{"compound": "Ba3ZrTi2O9", "space_group": "#38", "system": "fluorine substitutional on oxygen (next to 1 Ti), 1 in 18", "method": "r²SCAN+D3(BJ)-ATM", "ΔE_sub [eV]": -0.27}
{"compound": "Bi2OS2", "space_group": "#36", "system": "neutral sulfur monovacancy (9-fold site), 30-atom cell, from the pure elements", "method": "DFT (PBEsol)", "defect formation enthalpy ΔH_f [eV]": 2.15}
{"compound": "ZrPd2Au", "space_group": "#139", "system": "silver substitutional on palladium, 1 in 16", "method": "MACE-MPA-0 (machine-learned potential)", "ΔE_sub [eV]": 1.10}
{"compound": "NaAg4Cl5(100) slab", "space_group": "#139", "system": "5.8 Å film", "method": "DFT (PBEsol)", "remark": "doubtful: the cells may differ in a second way, such as a distortion that only some of them made, so their differences needn't come from the stated change", "ionization potential (IP) [eV]": 5.35}